First-principles data

[PBE] magnesium tin bromide (Mg2SnBr6), ultrathin sheet: electron affinity χ = 3.44 eV
[PBE] KYTi2O6 (P4/mmm), at 1.5 GPa (remark: doubtful): effective mass of electrons = 0.59 m_0
[PBE] tetragonal Y-Co-Ni-Al compound Y4Co2NiAl16 (P4/mmm, no. 123): atomic volume = 17.6 Å³ per atom
[PBEsol] trigonal scandium copper gallium oxide (ScCu2GaO4) (P-3m1, no. 164): Hill-averaged shear modulus GH = 50.19 GPa, E_VRH = 135.8 GPa, single-crystal elastic constant C11 = 215.7 GPa, single-crystal elastic constant C12 = 80.65 GPa, single-crystal elastic constant C13 = 109.0 GPa